According to GGA-PBEsol, wz-AlN with a cation-site Y concentration of 16.7% (stress-free, one quasi-random Al40Y8N48 cell, uniform polarization reversal through the layered hexagonal structure) (remark: the same calculation in r2SCAN+rVV10 missed its lab check; real films switch at far lower fields) has a theoretical intrinsic coercivity from the steepest slope of the polarization-reversal path, forward of 22.9 MV/cm and an intrinsic switching field from the maximum slope of the energy path, backward of 22.6 MV/cm.
According to r2SCAN+rVV10, polar o-ZrO2 with 12.5% of the cations replaced by Sb and 3.12% of the O sites left vacant as compensation (stress-free, one quasi-random Zr28Sb4O62 cell, uniform polarization reversal with the polar and spacer layers swapping roles) (remark: this method missed its lab check; real films switch at far lower fields) has a theoretical intrinsic coercivity from the steepest slope of the polarization-reversal path, forward of 8.5 MV/cm and an intrinsic switching field from the maximum slope of the energy path, backward of 3.6 MV/cm.
According to r2SCAN meta-GGA, polar orthorhombic (Pca21) Hf0.5Zr0.5O2 with Al on 3.12% of the cation sites, Ga on 3.12% of the cation sites and compensating vacancies on 1.56% of the O sites (stress-free, one quasi-random Hf15Zr15AlGaO63 cell, uniform polarization reversal with oxygen crossing the cation planes, through Pbcm) (remark: the same calculation in r2SCAN+rVV10 missed its lab check; real films switch at far lower fields) has a theoretical intrinsic coercivity from the steepest slope of the polarization-reversal path, forward of 16.8 MV/cm and an intrinsic switching field from the maximum slope of the energy path, backward of 15.1 MV/cm.
At the DFT-LDA level, polar orthorhombic ZrO2 (space group Pca2_1) with 6.25% of the cations replaced by Ga and 6.25% by Ta (stress-free, one quasi-random Zr28Ga2Ta2O64 cell, uniform polarization reversal through the tetragonal structure) (remark: the same calculation in r2SCAN+rVV10 missed its lab check; real films switch at far lower fields) shows a theoretical intrinsic coercivity from the steepest slope of the polarization-reversal path, forward of 7.2 MV/cm and an intrinsic switching field from the maximum slope of the energy path, backward of 8.0 MV/cm.
At the DFT-LDA level, Hf0.5Zr0.5O2 in the polar orthorhombic Pca2_1 structure with Al replacing 6.25% and Si replacing 3.12% of the cations, charge-balanced by vacancies on 1.56% of the O sites (stress-free, one quasi-random Zr15Hf14Al2SiO63 cell, uniform polarization reversal with oxygen crossing the cation planes, through Pbcm) (remark: the same calculation in r2SCAN+rVV10 missed its lab check; the polar phase is strongly distorted; real films switch at far lower fields) shows a theoretical intrinsic coercivity from the steepest slope of the polarization-reversal path, forward of 16.4 MV/cm and an intrinsic switching field from the maximum slope of the energy path, backward of 32.1 MV/cm.
At the r2SCAN meta-GGA level, Hf0.5Zr0.5O2 (Pca2₁) ((111) film at -3% biaxial strain, one quasi-random Hf16Zr16O64 cell, uniform polarization reversal with the polar and spacer layers swapping roles) (remark: the same calculation in r2SCAN+rVV10 missed its lab check; real films switch at far lower fields) shows a theoretical intrinsic coercivity from the steepest slope of the polarization-reversal path, forward of 12.8 MV/cm and an intrinsic switching field from the maximum slope of the energy path, backward of 12.4 MV/cm.
At the r2SCAN meta-GGA level, polar orthorhombic (Pca21) ZrO2 with Gd on 6.25% of the cation sites and compensating vacancies on 1.56% of the O sites ((001) film at -1% biaxial strain, one quasi-random Zr30Gd2O63 cell, uniform polarization reversal through the tetragonal structure) (remark: the same calculation in r2SCAN+rVV10 missed its lab check; real films switch at far lower fields) shows a theoretical intrinsic coercivity from the steepest slope of the polarization-reversal path, forward of 6.1 MV/cm and an intrinsic switching field from the maximum slope of the energy path, backward of 4.7 MV/cm.
According to r2SCAN+rVV10, HfO2:Ce (Pca2₁, Ce on 6.25% of cation sites) ((111) film at -3% biaxial strain, one quasi-random Hf30Ce2O64 cell, uniform polarization reversal with the polar and spacer layers swapping roles) (remark: this method missed its lab check; real films switch at far lower fields) has a theoretical intrinsic coercivity from the steepest slope of the polarization-reversal path, forward of 8.9 MV/cm and an intrinsic switching field from the maximum slope of the energy path, backward of 9.1 MV/cm.
According to r2SCAN+rVV10, polar orthorhombic (Pca21) HfO2 with Y on 12.5% of the cation sites and F on 6.25% of the anion sites (stress-free, one quasi-random Hf28Y4O60F4 cell, uniform polarization reversal through the tetragonal structure) (remark: this method missed its lab check; real films switch at far lower fields) has a theoretical intrinsic coercivity from the steepest slope of the polarization-reversal path, forward of 17.9 MV/cm and an intrinsic switching field from the maximum slope of the energy path, backward of 14.9 MV/cm.
According to r2SCAN meta-GGA, In-doped wurtzite AlN with In on 8.33% of cation sites, confined to alternate (0001) planes (stress-free, Al44In4N48 cell, uniform polarization reversal through the layered hexagonal structure) (remark: the same calculation in r2SCAN+rVV10 missed its lab check; real films switch at far lower fields) has a theoretical intrinsic coercivity from the steepest slope of the polarization-reversal path, forward of 35.9 MV/cm and an intrinsic switching field from the maximum slope of the energy path, backward of 36.0 MV/cm.
At the GGA-PBEsol level, polar o-Hf0.5Zr0.5O2 with 6.25% of the cations replaced by Gd and 1.56% of the O sites left vacant as compensation ((111) film at 0% biaxial strain, one quasi-random Hf15Zr15Gd2O63 cell, uniform polarization reversal with the polar and spacer layers swapping roles) (remark: the same calculation in r2SCAN+rVV10 missed its lab check; real films switch at far lower fields) shows a theoretical intrinsic coercivity from the steepest slope of the polarization-reversal path, forward of 10.4 MV/cm and an intrinsic switching field from the maximum slope of the energy path, backward of 7.2 MV/cm.
According to r2SCAN meta-GGA, polar orthorhombic ZrO2 (space group Pca2_1) with 6.25% of the cations replaced by Lu and 6.25% by Ta (stress-free, one quasi-random Zr28Lu2Ta2O64 cell, uniform polarization reversal with oxygen crossing the cation planes, through Pbcm) (remark: the same calculation in r2SCAN+rVV10 missed its lab check; real films switch at far lower fields) has a theoretical intrinsic coercivity from the steepest slope of the polarization-reversal path, forward of 15.0 MV/cm and an intrinsic switching field from the maximum slope of the energy path, backward of 15.0 MV/cm.